DFT results

Crystal; Method; Remark; Site-to-site spread (1σ) in the (+1/-1) defect level with only the hydride included in charge state -1 [eV]
a-In-Al-O (In:Al = 2:1) containing an H_i defect; HISS; "a learned potential made the glass; not checked against measurements"; 0.19